First-principles data

C16H10HgN4O2 (space group #2), 4 GPa | M06-SX | theoretical electronic band gap 2.5 eV
Cs2MnCl4 (cesium manganese chloride) (space group #139) | r2SCAN+rVV10 (remark: not the ground state) | theoretical electronic band gap 2.4 eV
CdSiP2 chalcopyrite, -1.6% [110] uniaxial strain | evGW0@PBEsol | theoretical electronic band gap 2.0 eV; vs experimental value: unstrained CdSiP2 (I-42d): band gap = 2.2 eV
WRhNi2 (space group P4/mmm) | r2SCAN+rVV10 | theoretical electronic band gap 0.0 eV
Ag2ZnSnS3Te (space group Cm), +3% shear strain between [100] and [010] | r2SCAN meta-GGA | theoretical electronic band gap 0.3 eV
Na3CrBr6 (sodium chromium bromide) (space group #163), keeping the Na3CrCl6 lattice | PBE0 | theoretical electronic band gap 4.0 eV
tetragonal Cr2B, +1% [001] uniaxial strain | PBEsol+DMFT | theoretical electronic band gap 0.0 eV; vs experimental value: unstrained Cr2B (tetragonal, I4/mcm): band gap = 0 eV (metallic, no gap)
intermetallic Nb2TaV2Al (space group #12) | AM05 | theoretical electronic band gap 0.0 eV